Simulation summary

Crystal & System & Theory & Remark & Result \\
\hline
CHNH₂* → NH₂* + CH* on the Al/Cu-terminated η2-CuAl(001) surface, indexed with b < c < a & - & harmonic transition-state theory on RPBE//rev-vdW-DF2 & - & log₁₀ of the forward rate constant k_f (s⁻¹) at 200 °C 4.4; log₁₀ of the forward rate constant k_f (s⁻¹) at 300 °C 6.1; log₁₀ of the forward rate constant k_f (s⁻¹) at 400 °C 7.3; lg(k_rev/s⁻¹) at 300 °C, site-normalised, unit coverages -1.5 \\
the reaction CHC(O)CC(O)O* → CHC(O)CCO* + O* on Ir(100) & - & harmonic transition-state theory on rev-vdW-DF2 & this method missed its lab check on barriers & log₁₀ of the forward rate constant k_f (s⁻¹) at 200 °C 6.8; log₁₀ of the forward rate constant k_f (s⁻¹) at 300 °C 7.9; log₁₀ of the forward rate constant k_f (s⁻¹) at 400 °C 8.7; lg(k_rev/s⁻¹) at 300 °C, site-normalised, unit coverages 10.0 \\
the reaction HCOOH* → HCO* + OH* on Ru(10-15) precovered with 1.2 dmpd per nm² & 1.69 nm² cell, dmpd: 2,4-dimethylpentadienyl & harmonic transition-state theory on optB88-vdW//rev-vdW-DF2 & the same calculation in rev-vdW-DF2 missed its lab check on clean surfaces' barriers & log₁₀ of the forward rate constant k_f (s⁻¹) at 200 °C 9.6; log₁₀ of the forward rate constant k_f (s⁻¹) at 300 °C 10.3; log₁₀ of the forward rate constant k_f (s⁻¹) at 400 °C 10.7; lg(k_rev/s⁻¹) at 300 °C, site-normalised, unit coverages 1.2 \\
the reaction Si3H8* → SiH3SiH2* + SiH3* on Ni/Si-terminated NiSi(111) precovered with 2.6 PF3 per nm² & 1.16 nm² cell & harmonic transition-state theory on RPBE//rev-vdW-DF2 & an adsorbed state may be short-lived; the layer rearranges into a higher form than its reference, and a lower one may exist; a lower path, on which other bonds change too, may exist; the reactant is unbound in this method, so this means little & log₁₀ of the forward rate constant k_f (s⁻¹) at 200 °C -4.9; log₁₀ of the forward rate constant k_f (s⁻¹) at 300 °C -2.1; log₁₀ of the forward rate constant k_f (s⁻¹) at 400 °C -0.1 \\
loss of one Cl atom from adsorbed MoCl₄ to the Mo(110) surface, leaving MoCl₃* and Cl*, at an aluminum precoverage of 14.3 atoms per nm² & A = 1.12 nm² & harmonic transition-state theory on r²SCAN+rVV10//rev-vdW-DF2 & the same calculation in rev-vdW-DF2 missed its lab check on clean surfaces' barriers; it may split as it lands; may be too fast, as any rise to the separated fragments isn't counted; further bonds break past the saddle & log₁₀ of the forward rate constant k_f (s⁻¹) at 200 °C 7.0; log₁₀ of the forward rate constant k_f (s⁻¹) at 300 °C 8.1; log₁₀ of the forward rate constant k_f (s⁻¹) at 400 °C 8.8 \\
hfac (hexafluoroacetylacetonate) H-loss step Rh(hfac)(CO)₂* → Rh(CF₃C(O)CC(CF₃)O)(CO)₂* + H* on Rh(211) precovered with 5.6 Al per nm² & 1.78 nm² cell, hfac: hexafluoroacetylacetonate & harmonic transition-state theory on r²SCAN+rVV10//rev-vdW-DF2 & the same calculation in rev-vdW-DF2 missed its lab check on clean surfaces' barriers; it may split as it lands; the barrier may be too low, as DFT didn't follow the whole path; the slab's lower magnetic state isn't used; may be too fast, as any rise to the separated fragments isn't counted & log₁₀ of the forward rate constant k_f (s⁻¹) at 200 °C -7.3; log₁₀ of the forward rate constant k_f (s⁻¹) at 300 °C -3.6; log₁₀ of the forward rate constant k_f (s⁻¹) at 400 °C -1.0 \\
reaction Al(CH₃)₂* → Al(CH₃)* + CH₃* on Al/Rh-terminated RhAl(110) precovered with 8.9 C per nm² & A = 1.01 nm² & harmonic transition-state theory on optB88-vdW//rev-vdW-DF2 & the same calculation in rev-vdW-DF2 missed its lab check on clean surfaces' barriers; the surface itself rearranges; the layer rearranges into a lower form than its reference; the layer has a lower arrangement that the search missed; counts from the reactant's rearranged layer; the top may be too high, as its layer is in a higher form than the reactant's; may include a further rebuilding of the surface; the layer is metastable; no saddle, and the path may rise further & log₁₀ of the forward rate constant k_f (s⁻¹) at 200 °C 10.5; log₁₀ of the forward rate constant k_f (s⁻¹) at 300 °C 11.1; log₁₀ of the forward rate constant k_f (s⁻¹) at 400 °C 11.5; lg(k_rev/s⁻¹) at 300 °C, site-normalised, unit coverages 5.6 \\
reaction TiCpCl3* → TiCl3* + (Cp)* on Si-terminated C54-TiSi2(111) precovered with 17.6 Ti per nm² & A = 1.36 nm² & harmonic transition-state theory on RPBE//rev-vdW-DF2 & the program warned about an electronic state; an adsorbed state may be short-lived; it may split as it lands; DFT didn't follow the whole path; may be too fast, as any rise to the separated fragments isn't counted & log₁₀ of the forward rate constant k_f (s⁻¹) at 200 °C 4.2; log₁₀ of the forward rate constant k_f (s⁻¹) at 300 °C 5.7; log₁₀ of the forward rate constant k_f (s⁻¹) at 400 °C 6.8 \\